DFT results

When a Ta atom occupying a Hf lattice site neighboring an Y atom occupying a Zr lattice site (Ta_Hf–Y_Zr) in HfZrO4 (Pc) (polar orthorhombic, layer-by-layer Hf/Zr ordering on (001), defect charge -1, total spin 1/2, defect point group ≈ C1) is calculated with r2SCAN on HSE06 geometries, the net spin on all the Hf atoms is 0.02 electrons, the net spin on all the O atoms is 0.23 electrons, the net spin on all the Ta atoms is 0.64 electrons, the net spin on all the Y atoms is 0.00 electrons and the net spin on all the Zr atoms is 0.11 electrons.